First-principles data

With r²SCAN+U+rVV10, we obtain for CsRbFe2Br8 (P-1) a computed least direct gap of 2.33 eV.
With r²SCAN+rVV10, we obtain for InSn3Se4 (P4/mmm) an interband ε2 (0.5 eV) of 9.5, an interband ε2 (0.75 eV) of 23, an interband ε2 (1 eV) of 26, an interband ε2 (1.25 eV) of 23, an interband ε2 (1.5 eV) of 26 and an interband ε2 (2 eV) of 27.